Computed values

## ferroelectric orthorhombic ZrO2, -2.4% uniaxial strain parallel to [100]
r2SCAN meta-GGA results
d_max from Zr to its first coordination shell: 2.257 Å
mean strain normal to the load axis: 0.618 %